{"compound": "Be17Ta2", "space_group": "R-3m", "system": "neutral vacant Be site (10-fold site), 38-atom host supercell, Ta-rich regime", "method": "PET-MAD-S 1.6 (machine-learned potential)", "defect formation energy [eV]": 1.25}
{"compound": "LaCuO3 (010)", "space_group": "Ama2", "system": "film 6.3 angstroms in thickness", "method": "r2SCAN+rVV10", "computed smallest direct gap [eV]": 1.204}
{"compound": "Ca3Mg2Ag", "space_group": "P4/mmm", "method": "PBEsol", "lowest optical phonon at the zone centre (negative if imaginary) [cm⁻¹]": 65.25}
{"compound": "InGaS2", "space_group": "C2/c", "method": "HSE06", "computed smallest direct gap [eV]": 1.687, "hole mass (harmonic mean over directions) [m_e]": 0.603}
{"compound": "Mo4S5Se2Te", "space_group": "P3m1", "system": "As substituting for S (site 3 of 5), 1 in 15", "method": "rVV10", "computed gap between filled and empty levels [eV]": 0.000}
{"compound": "NaLa2TlS4", "space_group": "P2/m", "method": "PET-OMat-S (machine-learned potential)", "shear modulus (Hill average) [GPa]": 20.30, "Young's modulus (Hill average) [GPa]": 51.85, "Poisson's ratio (Hill average)": 0.277, "longitudinal speed of sound in a polycrystal [km/s]": 3.752, "transverse speed of sound in a polycrystal [km/s]": 2.083, "elastic Debye temperature [K]": 227.2}
{"compound": "Rh3Sn", "space_group": "P63/mmc", "method": "r2SCAN", "lattice constant a [Å]": 5.593, "lattice constant c [Å]": 4.463, "density [g/cm³]": 11.74, "mean distance to the nearest neighbour [Å]": 2.744, "shortest distance between two atoms [Å]": 2.733}
{"compound": "ordered MoS0.5SeTe0.5", "system": "atomically thin sheet", "method": "HSE06", "remark": "doubtful", "ionization energy [eV]": 5.83}
{"compound": "MgC2", "space_group": "P42/mnm", "system": "Sn atom occupying a Mg lattice site, 1 out of 8", "method": "HSE06", "lattice constant a [Å]": 4.016, "lattice constant c [Å]": 5.076, "mean distance from the doped site to its 2 nearest neighbours [Å]": 2.493, "change in volume per atom [%]": 7.357}
{"compound": "MnFePd3Ni3", "space_group": "P4mm", "system": "Cu atom occupying a Mn lattice site, 1 out of 4", "method": "r2SCAN", "density of states within about 0.4 eV of the Fermi level [states/eV per atom]": 0.600, "spin polarisation near the Fermi level [%]": -49.23, "net spin moment of the cell [μB]": 36.26, "largest spin moment on one atom [μB]": 3.938}
{"compound": "La3SO3", "space_group": "R-3", "system": "As atom occupying a S lattice site, 1 out of 4", "method": "PBEsol", "computed widest gap near the Fermi level [eV]": 0.761, "computed gap between filled and empty levels [eV]": 0.000}
{"compound": "BaAg4Zn4", "space_group": "I4/m", "method": "PET-MAD-S 1.6 (machine-learned potential)", "elastic constant C11 [GPa]": 67.82, "elastic constant C12 [GPa]": 68.43, "elastic constant C13 [GPa]": 40.85, "elastic constant C33 [GPa]": 112.8, "elastic constant C44 [GPa]": 11.38}
{"compound": "NiAs-type TiS (11-20)", "system": "film 14.4 angstroms in thickness", "method": "r2SCAN", "work function [eV]": 3.76}
{"compound": "Sr4Hf3ZrO12", "space_group": "P-1", "system": "K substituting for Sr (site 2 of 2), 1 in 8", "method": "DD-r2SCANH", "computed gap between filled and empty levels [eV]": 0.000, "net spin moment of the cell [μB]": 1, "largest spin moment on one atom [μB]": 0.133}
{"compound": "Ta5B2Ge", "space_group": "Fmmm", "system": "Hf atom occupying a Ta lattice site (4-fold site), 1 out of 20", "method": "r2SCAN", "substitution energy [eV]": 0.99}
{"compound": "V5CrPd2", "space_group": "P-4m2", "method": "PBEsol+SOC", "remark": "doubtful", "computed band gap [eV]": 0.00}